First-principles data

r2SCAN on HSE06 geometries predicts that a complex of vanadium incorporated on the silicon sublattice and a carbon-site vacancy in 4H-SiC in #186 (4H polytype, charge 0, spin 1/2, on the hexagonal site of C and the hexagonal site of Si, about Cs symmetry, nucleus: Si with 4 C at 1.87 to 1.89 Å, 5.17 Å from the atom with the most spin, mean of 2 alike) has a site spin magnetisation (Voronoi-cell integration) of -0.007 electrons.